DFT results

rev-vdW-DF2//r2SCAN+rVV10 run on amorphous SiO2 with 4.1 OH per 100 Å² of surface, reaction O-[C3H9Si]* + Cu(hfac)2 → O-Cu(hfac)* + [C3H9Si]hfac (Cu(hfac)2 = bis(hexafluoroacetylacetonato)copper) at a full inhibitor layer of (dimethylamino)trimethylsilane (bound by SiMe3(NMe2) + H* → SiC3H9* + C2H7N; 2.8 per nm²), 1.45 nm² cell (remark: not checked against measurements; one patch of a glass that a learned potential made; the slab has a lower form) finished: apparent barrier (transition state vs. separated reactants) = 2.00 eV, energy of the adsorbed products relative to the separated reactants = 1.23 eV, reaction energy between isolated reactants and isolated products = 1.01 eV
r2SCAN+rVV10 run on bare W(110), reaction MoO2(acac)2 → C10H13MoO6* + H* (by C-H scission; MoO2(acac)2 = bis(acetylacetonato)dioxomolybdenum) at a full inhibitor layer of acetylacetone (enol) (bound by Hacac → C5H7O2* + ½ H2; 2.7 per nm²), less one molecule per cell,, 1.48 nm² cell (remark: not checked against measurements) finished: apparent barrier (transition state vs. separated reactants) = -4.38 eV, E_a from the adsorbed state = 0.44 eV, shift of the transition-state energy by the inhibitor, inhibited less uninhibited surface, each at its best site = 1.93 eV, energy of the adsorbed products relative to the separated reactants = -5.00 eV
rev-vdW-DF2//r2SCAN+rVV10 run on bare ruthenium(0001), reaction [C3H4F3S]* + Hf(NMe2)4 → NMe2* + [C3H4F3S]Hf(NMe2)3 (Hf(NMe2)4 = tetrakis(dimethylamido)hafnium) at a full inhibitor layer of CF3C2H4SH (bound by CF3C2H4SH → C3H4SF3* + ½ H2; 5.7 per nm²), less one molecule per cell,, 1.57 nm² cell (remark: not checked against measurements; a surface atom is drawn up, over an unknown barrier; from a constrained structure, not a true saddle; the reference layer relaxed to a lower form) finished: apparent barrier (transition state vs. separated reactants) = 5.40 eV, E_a from the adsorbed state = 5.82 eV
r2SCAN+rVV10 run on amorphous HfO2 with 6.7 OH per 100 Å² of surface, reaction O-H* + Hf(NMe2)4 → O-Hf(NMe2)3* + HNMe2 (Hf(NMe2)4 = tetrakis(dimethylamido)hafnium) at a full inhibitor layer of 1,2,4-triazole (bound by triazole + OH* → C2H2N3* + H2O; 4.2 per nm²), less one molecule per cell,, 1.19 nm² cell (remark: not checked against measurements; one patch of a glass that a learned potential made; the top may be a constrained point on the way into the layer) finished: apparent barrier (transition state vs. separated reactants) = -0.54 eV, E_a from the adsorbed state = 0.69 eV, shift of the transition-state energy by the inhibitor, inhibited less uninhibited surface, each at its best site = 1.52 eV
r2SCAN+rVV10 run on clean TiN(100) surface, reaction MoCl5 → MoCl4* + Cl* at a full inhibitor layer of phenol (bound by phenol → C6H5O* + ½ H2; 5.6 per nm²), 1.78 nm² cell (remark: not checked against measurements; the top may be a constrained point on the way into the layer) finished: apparent barrier (transition state vs. separated reactants) = 3.46 eV, shift of the transition-state energy by the inhibitor, inhibited less uninhibited surface, each at its best site = 9.08 eV
rev-vdW-DF2//r2SCAN+rVV10 run on bare copper(111), reaction Ru(EtCp)2 → C14H17Ru* + H* (by C-H scission; Ru(EtCp)2 = bis(ethylcyclopentadienyl)ruthenium) at a full inhibitor layer of isopropanol (bound by iPrOH → C3H7O* + ½ H2; 3.4 per nm²), 1.48 nm² cell (remark: not checked against measurements; the inhibitors move aside, over an unknown barrier) finished: apparent barrier (transition state vs. separated reactants) = 1.62 eV, E_a from the adsorbed state = 2.18 eV, shift of the transition-state energy by the inhibitor, inhibited less uninhibited surface, each at its best site = 1.28 eV, energy of the adsorbed products relative to the separated reactants = 1.02 eV
r2SCAN+rVV10 run on amorphous Al2O3 with 7.2 OH per 100 Å² of surface, reaction O-H* + InMe3 → O-InMe2* + CH4 (InMe3 = trimethylindium) at a full inhibitor layer of (dimethylamino)trimethylsilane (bound by SiMe3(NMe2) + H* → SiC3H9* + C2H7N; 2.7 per nm²), less one molecule per cell,, 1.11 nm² cell (remark: not checked against measurements; one patch of a glass that a learned potential made; the slab has a lower form) finished: apparent barrier (transition state vs. separated reactants) = -0.51 eV, E_a from the adsorbed state = 0.81 eV, shift of the transition-state energy by the inhibitor, inhibited less uninhibited surface, each at its best site = 0.43 eV, energy of the adsorbed products relative to the separated reactants = -2.41 eV, reaction energy between isolated reactants and isolated products = -2.11 eV
optB88-vdW//r2SCAN+rVV10 run on bare molybdenum(110), reaction [C4H9O3P]H* + MoF6 → [C4H9O3P]MoF5* + HF at a full inhibitor layer of butylphosphonic acid (bound by BuPO3H2 → PC4H10O3* + ½ H2; 5.9 per nm²), less one molecule per cell,, 1.54 nm² cell (remark: not checked against measurements; from a constrained structure, not a true saddle; the reference layer relaxed to a lower form; the top may be a constrained point on the way into the layer) finished: apparent barrier (transition state vs. separated reactants) = -0.41 eV